Calculated properties

We ran r²SCAN+rVV10 on the reaction O-H* + SiMe(OMe)3 + MeNH2 → O-SiMe(OMe)2* + MeOH + MeNH2 (first ligand exchange) on SiO2(101) (α-cristobalite, 4.9 single silanols/nm²) (A_cell = 1.63 nm²) and found that its zero-point energy correction to the activation barrier from the adsorbed state is 0.01 eV, its ZPE correction to the TS energy (relative to separated reactants) is 0.05 eV, its zero-point correction to the co-adsorption energy of both molecules before reaction is 0.04 eV and its ΔE_ZPE of reaction, separated products minus separated reactants is 0.01 eV.